DFT results

Q: What does r²SCAN+rVV10 give for 2H-MoTe2 (P63/mmc) with F on 6.25% of the Te sites (1.6×10²¹ cm⁻³) (bulk layered crystal, periodic array of neutral dopants, at the undoped r2SCAN+rVV10 lattice, site symmetry 3m) (remark: not checked against measurements; another form is close in energy, and other methods may prefer it)?
A: The basal-plane strain upon cell relaxation is -1.314 %, the relative change in lattice parameter per unit dopant concentration is -4.85 Å³ and the calculated change in E$_g$ due only to the lattice strain from the dopants is 0.048 eV.